First-principles data

Crystal, System, Method, Remark, "Core-level W 4f7/2 binding energy (from the Fermi level, calibrated to one measured line) [eV]", Core-level W 4f7/2 binding-energy shift (relative to the substrate's own line) [eV], Initial-state part of the W 4f7/2 shift (relative to the substrate's own line) [eV], Final-state (screening) part of the W 4f7/2 shift (relative to the substrate's own line) [eV]
pristine W(110), "surface W atom (bonded to H and 10 W; 0.1 Å below the adsorbate-free surface's top heavy atom) beside the adsorbed product of the step Ta(NMe2)5 → Ta(NMe2)4* + NMe2*, surface coverage 0.88 nm⁻²", r2SCAN ΔSCF on r2SCAN+rVV10 geometries, "its lab check passed, but had no case like this; the product may have lower forms", 31.02, -0.37, -0.22, -0.15